Simulation summary

La6AgAuO12 (C2/m) by HSE06 => median energy of the optical transitions 8.783 eV
tetragonal TaVMo(100) surface (P4/nmm, No. 129), 7.8 Å slab by HSE06 => computed band gap 0.00 eV
zircon (ZrSiO4), Lu at the Zr position (LuZr), 1/8 substitution by B1WC (remark: doubtful) => net spin moment of the cell 0.250 μB, largest spin moment on one atom 0.019 μB
tetragonal V3Au2(110) surface (I4/mmm, No. 139), 8.6 Å slab by LDA => density of states within about 0.2 eV of the Fermi level 0.785 states/eV per atom
A15 Mo3Al (Pm-3n, No. 223), Pb at the Mo position (PbMo), 1/24 substitution by r2SCAN => substitution energy 3.82 eV
cubic CrNi7 (Fm-3m, No. 225), neutral Cr vacancy (VCr), 32 atoms/cell by PBEsol => mean outward shift of the defect site's first shell of neighbours -0.017 Å, largest shift of a host atom 0.017 Å
orthorhombic Fe14ZnGe (Cmmm, No. 65), neutral Fe vacancy (VFe) (site 5 of 6), relative to the pure elements, supercell of 32 atoms by r2SCAN => formation energy 2.06 eV
Al3BP3Sb (Amm2) by HSE06 => computed widest gap near the Fermi level 1.380 eV, computed gap between filled and empty levels 1.380 eV
cubic ordered Mg0.75Zn0.25O (P-43m, No. 215) by PBEsol => computed widest gap near the Fermi level 2.655 eV, computed gap between filled and empty levels 2.655 eV
monoclinic Ba5Bi2O2 (C2/m, No. 12), Te at the Bi position (TeBi), 1/8 substitution by r2SCAN => lattice constant a 14.32 Å, lattice constant b 5.581 Å, lattice constant c 8.138 Å, change in volume per atom -0.758 %
Li2AgMnCl6 (P1) by r2SCAN => computed widest gap near the Fermi level 1.548 eV, computed gap between filled and empty levels 0.000 eV
PdNi4, film with its surfaces parallel to the (110) planes, approx. thickness: 9 Å, orientation: {100} (parent cubic basis) by PBEsol => lattice constant a 3.615 Å, lattice constant b 17.31 Å, mean distance to the nearest neighbour 2.408 Å, height between the outermost atoms 7.647 Å
cubic V3Te (Pm-3n, No. 223) by r2SCAN-L => density of states within about 0.4 eV of the Fermi level 0.665 states/eV per atom
cubic Cs2TaI6 (Fm-3m, No. 225), Se at the I position (SeI), 1/24 substitution by LDA => density of states within about 0.4 eV of the Fermi level 0.647 states/eV per atom
orthorhombic Sc4AgAl3 (Pmmm, No. 47), neutral Al antisite on the Sc site (AlSc) (next to 4 Ag and 4 Al), 32 atoms/cell by rMS-RPBEl => density of states within about 0.4 eV of the Fermi level 0.615 states/eV per atom
monoclinic BeCd4Se2S3 (C2, No. 5) by PET-OMAD-S+D3(BJ) (machine-learned potential) => formation energy -0.66 eV/atom
monoclinic CrGaSe3 (P21/m, No. 11) by r2SCAN+rVV10 => computed band gap 0.95 eV
Sc2Ag3 (I4/mmm) by PBEsol => lowest optical phonon at the zone centre (negative if imaginary) 92.66 cm⁻¹
triclinic H2CuFe2As2O10 (P-1, No. 2) by r2SCAN (remark: not the ground state) => lattice constant a 5.144 Å, lattice constant b 5.285 Å, lattice constant c 7.551 Å
hexagonal NpIrSn (P-62m, No. 189) by HSE06 => magnetic moment 1.06 μB/atom
tetragonal Y5PdCu4(110) surface (P4/mmm, No. 123), 9.7 Å slab by PET-OMAD-S (machine-learned potential) => surface energy 0.97 J/m2
rhombohedral Ti2V2W3(10-11) surface (R-3m, No. 166), 11.2 Å slab by HSE06 => work function 3.61 eV
ZrNbGa (P4/nmm) by SevenNet-l3i5 (machine-learned potential) => volume 19.1 Å³/atom
NiAs-type AlAs (P63/mmc), Mn substituting for Al, 1 in 18 by r2SCAN => lattice constant a 3.756 Å, lattice constant c 5.909 Å, mean distance from the doped site to its 6 nearest neighbours 2.632 Å, change in volume per atom -0.122 %
monoclinic NbV5 (P2/m, No. 10) by r2SCAN => volume 14.1 Å³/atom
monoclinic LiAs(001) surface (P21/c, No. 14), 9.4 Å slab by EV93 => computed smallest direct gap 1.508 eV
monoclinic V2RuIrRh8 (C2/m, No. 12) by r2SCAN => mean distance from Ir to its 12 nearest neighbours 2.655 Å, mean distance from Ru to its 12 nearest neighbours 2.651 Å
tetragonal CrBr2(001) surface (P42/mnm, No. 136), 7.5 Å slab by r2SCAN => electron affinity 5.24 eV
orthorhombic La2CuZn4Ga3 (C222, No. 21), Li at the Zn position (LiZn) (site 3 of 3), 1/12 substitution by r2SCAN => lattice constant a 6.117 Å, lattice constant b 6.093 Å, lattice constant c 10.34 Å, mean distance from the doped site to its 5 nearest neighbours 2.633 Å, change in volume per atom 0.524 %
monoclinic MgHgCu8P4 (C2/m, No. 12) by LDA (remark: doubtful: the cells may differ in a second way, such as a distortion that only some of them made, so their differences needn't come from the stated change) => density of states within about 0.4 eV of the Fermi level 0.235 states/eV per atom
InAl4P2Sb3 (Cm) by PBEsol => hole mass (harmonic mean over directions) 0.325 m_e
Pd6Sn2Si, film with its surfaces parallel to the (10-10) planes, thickness t ≈ 12 Å (ordered-cell indices), Ag substitution at the outermost Pd sites by HISS+SOC => density of states within about 0.2 eV of the Fermi level 0.219 states/eV per atom